potassium pentaselenide (K2Se5) (#12) / PET-MAD-S 1.6 (machine-learned potential) / energy of formation -0.71 eV per atom
Au4Pd2Sr (#139) / DFT-r2SCAN / lattice constant a 7.029 Å / lattice constant c 5.433 Å / density 13.46 g/cm³ / mean distance to the nearest neighbour 2.794 Å / shortest distance between two atoms 2.716 Å
CaPb (P4/mmm) / DFT (LDA) / density of states within about 0.2 eV of the Fermi level 0.397 states/eV per atom
Ca2SnS4 (Pbam), (100) surface, 14.1 Å film / r2SCAN+D3(BJ) / ionization potential 5.58 eV
Sn2Si2CGe3 (#35), neutral Si-site vacancy (next to 1 C), 32-atom supercell, referenced to the pure elements / optPBE-vdW (remark: doubtful: it includes the strain energy of another functional's geometry) / defect formation energy 2.25 eV
SnTiZn2Na4S2Se6 (#8) / DFT-PBEsol / energy of mixing from Na2ZnSnSSe3 and Na2ZnTiSSe3 in the Cm structure 0.256 meV/atom
MgHf2Zr (P4mm), (110) surface, 10.9 Å film / DFT-HSE06 / density of states within about 0.2 eV of the Fermi level 0.728 states/eV per atom
SrMg3SnN4 (Cm) / PET-OMAD-S (machine-learned potential) / bulk modulus 99 GPa
LaSc2Al2 (P4/mbm), (100) surface, 12.8 Å film / DFT-r2SCAN / density of states within about 0.2 eV of the Fermi level 1.017 states/eV per atom
MoTi3(110) (#74), t_film = 6.8 Å / DFT-r2SCAN / density of states within about 0.2 eV of the Fermi level 1.472 states/eV per atom
Al2GaP3(110) (#20), t_film = 15.5 Å / mBEEF / theoretical band gap 1.33 eV
Ru3Ti5(110) (#123), t_film = 4.3 Å / SOGGA (remark: doubtful: it includes the strain energy of another functional's geometry) / surface energy 2.52 J/m²
Mn2LaBSi2 (#123) / DFT-r2SCAN (remark: doubtful) / density of states within about 0.4 eV of the Fermi level 0.417 states/eV per atom / spin polarisation near the Fermi level 7.23 %
Y7Pd2S2, (010) film, about 15 Å thick (on the ordered crystal's own axes) / DFT-r2SCAN / density of states within about 0.2 eV of the Fermi level 0.958 states/eV per atom
CuBa2O3 (#71), substitutional Y impurity at the Ba site, Y doping level: 25% / optB88-vdW / density of states within about 0.4 eV of the Fermi level 0.260 states/eV per atom
BaYB12 (Fm-3m) / OFR2 / density of states within about 0.4 eV of the Fermi level 0.073 states/eV per atom